Crystal, Symmetry, Method, Result
C10H20O6, P21, r²SCAN+rVV10, energy offset between the first and second valence bands 0.00 eV
trigonal V2W6Mo, P-3m1, DFT-r2SCAN, enthalpy of formation -0.07 eV/atom
Sc5NSe4, I4/m, DFT-r2SCAN, minimum Sc–N interatomic distance 2.21 Å; minimum Sc–Se interatomic distance 2.69 Å
tetragonal Na2CaV4O12, P4/nbm, DFT-r2SCAN, bandgap pressure coefficient α_P -6.5 meV/GPa; calculated volume deformation potential of the band gap a_V 0.32 eV; calculated V(∂E_g^dir/∂V) 0.32 eV; B 49.1 GPa
orthorhombic Tb3CrSe6, Pnnm, r²SCAN shifted to the HSE06 gap, refractive index in the long-wavelength limit 3.06; electronic dielectric constant 9.34; refractive index at 589 nm 3.46; static electronic birefringence 0.082; optical birefringence at 589 nm 0.230; energy at which direct absorption first reaches 1 per micrometre 1.42 eV
rhombohedral La2Ni3Ru, R-3m, DFT-r2SCAN, width of the energy range where the principal components of Re ε differ in sign 0.00 eV; avg. Im ε_inter for λ from 800 to 2500 nm 47
NiRhF6, Fm-3m, DFT-HSE06, calculated minimum direct band gap 2.04 eV
trigonal V3CrGa2C2, P3m1, DFT-r2SCAN, shear modulus 124 GPa; tensile modulus 300 GPa; Poisson's coefficient ν 0.20; mass density 6.52 g/cm3; B 169 GPa; universal anisotropy factor A_U 0.10
monoclinic SrPd(SeO3)2, C2/c, DFT-r2SCAN, energy offset between the first and second valence bands 0.00 eV
monoclinic Pt6B, C2/c, DFT-r2SCAN, bare Drude plasma energy 5.78 eV; unscreened plasma energy (minimum over polarisation directions) 5.35 eV; localised surface plasmon Q factor (−ε_1/ε_2) for 633 nm light 0.82; solar energy absorption of an opaque layer 27 %; luminous transmittance T_lum for a 10 nm thin film 25 %; width of the energy range where the principal components of Re ε differ in sign 0.00 eV
hexagonal Sc3PtGa2Al3, P-62m, DFT-r2SCAN, C_abs/V of a small sphere in water (400–700 nm) 13 μm²/μm³; C_abs/V of a small sphere in water (700–1350 nm) 4.5 μm²/μm³
tetragonal Sr2Rh3PtSb4, P-4m2, DFT-r2SCAN, Sr 4d projected DOS at the Fermi level (states/eV per Sr atom) 0.37; Rh 4d projected DOS at the Fermi level (states/eV per Rh atom) 0.60; Pt 5d projected DOS at the Fermi level (states/eV per Pt atom) 0.40; Sb 5s projected DOS at the Fermi level (states/eV per Sb atom) 0.042; Sb 5p projected DOS at the Fermi level (states/eV per Sb atom) 0.39